Computed values

We ran r2SCAN meta-GGA on the Nb-Rh-Zn compound NbRh$_2$Zn (space group Fm-3m) and found that its formation enthalpy is -0.54 eV atom⁻¹. We ran rev-vdW-DF2 on Nb2ZrSe6 (space group C2/m) (remark: doubtful: it includes the strain energy of another functional's geometry) and found that its formation enthalpy is -1.00 eV atom⁻¹. When PtPdGe2Si2 (space group R-3m) is calculated with SCAN (remark: doubtful: it includes the strain energy of another functional's geometry), the formation enthalpy is -0.34 eV atom⁻¹. When the cobalt nickel germanide CoNi$_2$Ge$_4$ (space group R-3m) is calculated with PET-OMat-S (machine-learned potential), the formation enthalpy is -0.18 eV atom⁻¹. We ran GGA-PBEsol on the W-Ag-Co compound WAg$_2$Co (space group Cmcm) and found that its formation enthalpy is 0.60 eV atom⁻¹. When the rubidium cadmium lead telluride Rb$_2$CdPbTe$_4$ (space group P4/nbm) is calculated with PBEsol+D3(BJ) (remark: doubtful: it includes the strain energy of another functional's geometry), the formation enthalpy is -0.54 eV atom⁻¹. When the Ti-Bi compound Ti$_7$Bi (space group I4/mmm) is calculated with r2SCAN meta-GGA, the formation enthalpy is -0.06 eV atom⁻¹. When the magnesium aluminum niobium oxide Mg$_2$AlNbO$_6$ (space group Fm-3m) is calculated with BEEF-vdW, the formation enthalpy is -2.46 eV atom⁻¹. We ran RPA@r2SCAN on the Ti-Ru-Rh-In compound TiRuRhIn (space group F-43m) and found that its formation enthalpy is -0.64 eV atom⁻¹. When the nickel indium tin antimonide Ni$_4$InSn$_2$Sb (space group I4/mmm) is calculated with PET-OMat-S (machine-learned potential), the formation enthalpy is 0.09 eV atom⁻¹. When NbTaAsN (space group Cm) is calculated with WC (remark: doubtful: it includes the strain energy of another functional's geometry), the formation enthalpy is -0.83 eV atom⁻¹. When AlIn2GaN4 (space group I-4) is calculated with PET-OMat-S (machine-learned potential), the formation enthalpy is -0.45 eV atom⁻¹.